First-principles data

| Crystal | Space group | Case | Method | Remark | Result |
|---|---|---|---|---|---|
| lithium iodide (LiI) | - | thin film exposing the (110) face, about 11 Å thick | PBEsol | - | CBM depth below vacuum 2.2 eV |
| LaB4C2 | Amm2 | neutral La vacancy, 28-atom cell, from the pure elements | PET-OMat-S (machine-learned potential) | - | formation energy 2.0 eV |
| NiCoGeSi | P21 | - | MACE-MPA-0 (machine-learned potential) | - | cell volume per atom 12 Å3/atom |
| SnAg2BaSe4 | I222 | (001) surface plane, 4.3 Å film | PET-OMat-S (machine-learned potential) | - | surface energy σ 0.2 J/m2 |
| NiAgBaP2 | I-4m2 | - | MACE-MPA-0 (machine-learned potential) | doubtful: it relaxed to a cell whose proportions differ from the given one's by over 8% | B0 63 GPa |
| TiScLa2O6 | I4/m | - | HSE06 | - | calculated energy gap 0.0 eV |
| PdSeS | Pca21 | (100) surface plane, 11.6 Å film | WC | - | work function φ 4.7 eV |
| ordered MgSn0.5Ge0.5O3 | R3 | - | HSEsol | - | calculated maximum bandgap in the neighbourhood of the Fermi energy 4.555 eV; calculated HOMO-LUMO energy gap ΔEHL 4.555 eV |
| AlCoTi4N2 | P-6m2 | - | PET-OMat-S (machine-learned potential) | - | G_Hill 86.48 GPa; Hill Young's modulus EH 220.6 GPa; elastic modulus C11 295.5 GPa; elastic modulus C12 90.27 GPa; elastic modulus C13 104.2 GPa; elastic modulus C33 286.3 GPa |
| A15 Nb3Sb | - | germanium-on-antimony substitution, 1 in 8 | r2SCAN | - | lattice constant a 5.266 Å; average of the 12 shortest interatomic distances from the doping site 2.898 Å; relative change in mean atomic volume -0.870 % |
| SbBN2 | P-3m1 | - | rev-vdW-DF2 | - | calculated maximum bandgap in the neighbourhood of the Fermi energy 1.524 eV; calculated HOMO-LUMO energy gap ΔEHL 1.524 eV |
| monoclinic hafnium oxide | - | (010) surface plane, 10.4 Å film | HSE06@PBE | - | ionization potential (IP) 4.9 eV |
| ordered Hf0.5Ti0.5C | P4/mmm | - | r2SCAN | - | lattice constant a 3.187 Å; unit-cell parameter c 4.492 Å |
| MoSTe | P-3m1 | nitrogen-on-sulfur substitution, under -0.8% of biaxial strain in the (0001) plane (on the ordered crystal's own axes), 1 in 8 | LDA | - | calculated HOMO-LUMO energy gap ΔEHL 0.000 eV |
| Ca4Al6O13 | I-43m | - | r2SCAN | doubtful: it includes the strain energy of another functional's geometry | formation energy -3.3 eV per atom |
| SbGa2P2As | Imm2 | (100) surface, 3.9 Å film | PET-OMAD-S (machine-learned potential) | - | surface energy σ 0.6 J/m2 |